Computed values

Task: estimate the HSE06 on r²SCAN geometries result for a Ga atom (bonded to 4 O at 1.83 to 1.90 Å) in amorphous InGaZnO$_{4}$ (defect-free, melt-quenched sample 4) (remark: such values missed their lab check; a learned potential made the glass; the sign means little, as η is near 1).
Answer: gallium-71 quadrupolar coupling C_Q 15.3 MHz

Q: What does r2SCAN give for a Ga atom (bonded to 4 O at 1.86 to 1.88 Å) in amorphous Ga$_{2}$O$_{3}$ (defect-free, melt-quenched sample 2) (remark: such values missed their lab check; a learned potential made the glass)?
A: The gallium-71 quadrupolar coupling C_Q is 5.4 MHz and the EFG asymmetry parameter η is 0.89.